DFT results

With r2SCAN+rVV10, we obtain for RhAu7 (#225) a cell volume per atom of 17 Å³ per atom.
Calculations on Pd7Au5 (#12) with OFR2 yield a cell volume per atom of 16 Å³ per atom.
With r2SCAN+rVV10, we obtain for Cu3SI (#62) a cell volume per atom of 19 Å³ per atom.
With r2SCAN+rVV10, we obtain for B2 CaHg a cell volume per atom of 26 Å³ per atom.